First-principles data

Fe6Ga(10-11) surface (space group R-3m), 10.2 Å film by DFT (PBEsol) -> net magnetic moment 1.98 μB/atom
Ga3Al2As5 (space group Cm), P substituting for As (site 1 of 5), 1 in 15 by DFT (PBEsol) -> computed widest gap near the Fermi level 0.839 eV, computed gap between filled and empty levels 0.839 eV; vs experimental value: Al0.40Ga0.60As (alloy, F-43m): band gap = 1.92 eV (film, 296 K, band-edge photoluminescence peak energy, composition by AES)
Hf4In2BN(10-10) surface (space group P-3m1), 5.8 Å film by hybrid DFT (HSE06) -> density of states within about 0.2 eV of the Fermi level 0.541 states/eV per atom
yttrium monoaluminate (space group Pnma), W replacing Al, 1 in 8 by DFT (LDA) -> net spin moment of the cell 3 μB
Ru4Rh3Ni (space group P-6m2) by DFT (PBEsol) -> density of states within about 0.4 eV of the Fermi level 1.181 states/eV per atom
RhNi3 (space group I4/mmm) by optB86b-vdW -> net magnetic moment 0.64 μB/atom
MgIn2GeO6 (space group R3), neutral In vacancy (site 2 of 2), 40-atom cell, from the pure elements by r2SCAN+D3(BJ)-ATM -> formation energy 9.48 eV
AgZn2AlSe4 (space group I-42m), (100) surface, 11.5 Å film by HISS -> ionization energy 6.71 eV
ordered LaZn2Sn0.5Ge1.5 (space group P-4m2) by hybrid DFT (HSE06) -> density of states within about 0.4 eV of the Fermi level 0.314 states/eV per atom
NbSn3S8, neutral Sn vacancy (site 2 of 2) in a sheet, 36-atom cell by SOGGA -> work function 6.26 eV
SbSeCl (space group R-3m), free-standing 2D crystal, 2 layers by HSE12+SOC -> mean electron effective mass 0.22 m_e
CsZnCd3PAs2 (space group Fmmm) by DFT (PBEsol) -> volume 25.2 Å³/atom